At the HSE06@PBE level, a sheet of InGaS2 (space group R3m) (1 layer) (remark: doubtful) shows an IP of 6.72 eV.
At the r2SCAN level, the (010) surface of AgInSn (space group Amm2) (3.5 Å film) shows a D(E) averaged from about 0.2 eV below to about 0.2 eV above E_F of 0.590 states/eV per atom.
According to PBE, the (11-20) facet of BaCd2SbBi (space group P3m1, #156) (7.4 Å film) has a surface energy σ of 0.37 J/m^2.
According to PBE+D3, a two-dimensional crystal of BiSbTe3 (space group C2/m, #12) (2 layers) has an IP of 4.88 eV.